DFT-r2SCAN run on corundum (aluminum(III) oxide), pair made of aluminum-site silicon and aluminum-site zirconium (SiAl–ZrAl), charge 0, atom: O with 1 Si at 1.72 Å and 3 Al at 1.89 to 2.13 Å, 1.7 Å from the defect finished: ground-state Bader charge of O = -1.68 e, change in O Bader charge relative to the perfect crystal = -0.01 e
DFT-r2SCAN run on alpha-quartz silicon(IV) oxide (No. 154), pair made of silicon-site hafnium and interstitial sodium (Hf_Si–Na_i), q = +1 finished: net Bader charge of one oxygen atom located 3.0 Å from the centre of the defect = -1.64 e, net Bader charge of one silicon atom located 3.1 Å from the centre of the defect = 3.25 e, net Bader charge of one silicon atom located 3.3 Å from the centre of the defect = 3.25 e, net Bader charge of one oxygen atom located 3.3 Å from the centre of the defect = -1.64 e, net Bader charge of one oxygen atom located 3.6 Å from the centre of the defect = -1.44 e, net Bader charge of one oxygen atom located 4.0 Å from the centre of the defect = -1.64 e